Computed values

- amorphous Al₂O₃ surface bearing 7.2 OH groups per nm², reaction [C5H7O2]* + Mo(CO)6 → [C5H7O2]Mo(CO)5* + CO at a full inhibitor layer of acetylacetone (enol) (bound by Hacac + OH* → C5H7O2* + H2O; 3.6 per nm²), less one molecule per cell,, 1.11 nm² supercell: r²SCAN+rVV10 (remark: one patch of a glass that a learned potential made; the slab has a lower form) Bader charge of the reacting O atom at the transition state -1.22 e, Bader charge of the reacting Mo atom at the transition state 1.47 e, Bader charge of the reacting C atom at the transition state 1.17 e
- amorphous SiO₂ surface bearing 4.1 OH groups per nm², reaction O-[C5H15N2Si]* + Hf(NMe2)4 → O-Hf(NMe2)3* + [C5H15N2Si]NMe2 (Hf(NMe2)4 = tetrakis(dimethylamido)hafnium) at a full inhibitor layer of tris(dimethylamino)(methyl)silane (bound by SiMe(NMe2)3 + H* → SiC5H15N2* + C2H7N; 1.4 per nm²), less one molecule per cell,, 1.45 nm² supercell: r²SCAN+rVV10 (remark: one patch of a glass that a learned potential made; the slab has a lower form) Bader charge of the reacting O atom at the transition state -1.69 e, Bader charge of the reacting Si atom at the transition state 3.15 e, Bader charge of the reacting Hf atom at the transition state 2.43 e, Bader charge of the reacting N atom at the transition state -1.24 e
- amorphous HfO₂ surface bearing 6.7 OH groups per nm², reaction O-H* + HfCl4 → O-HfCl3* + HCl at a full inhibitor layer of ethanol (bound by EtOH + OH* → C2H5O* + H2O; 5.9 per nm²), less one molecule per cell,, 1.19 nm² supercell: r²SCAN+rVV10 (remark: one patch of a glass that a learned potential made) Bader charge of the reacting O atom at the transition state -1.30 e, Bader charge of the reacting H atom at the transition state 0.39 e, Bader charge of the reacting Hf atom at the transition state 2.47 e, Bader charge of the reacting Cl atom at the transition state -0.39 e